Calculated properties

clean c-TaN(100) with a distorted structure, Mo atom (bonded to 5 Cl, and to N and 2 Ta of the surface) of intact adsorbed MoCl5, coverage 0.65 per nm²; r2SCAN+rVV10 (remark: the thin slab distorts; the surface is metastable, as it has a lower form; may be in another magnetic state); minimum bond distance r_min(Mo–Cl) 2.39 angstrom; Mo-Cl bond length (max) 2.52 angstrom; Mo(adsorbate)-N(surface) bond distance 2.23 angstrom; Mo(adsorbate)-Ta(surface) bond distance 2.76 angstrom; z − z(top heavy atom of the adsorbate-free surface) 1.6 angstrom
bare (111)-oriented nickel surface, Mo atom (in Cl4Mo; bonded to 4 Cl, and to 3 Ni of the surface) of the adsorbed product of the step MoCl5 → MoCl4* + Cl*, coverage 1.20 per nm²; r2SCAN+rVV10 (remark: the product may have lower forms); minimum bond distance r_min(Mo–Cl) 2.43 angstrom; Mo-Cl bond length (max) 2.46 angstrom; d_min(Mo_ads–Ni_surf) 2.27 angstrom; maximum Mo–Ni bond distance to the substrate 2.78 angstrom; z − z(top heavy atom of the adsorbate-free surface) 2.0 angstrom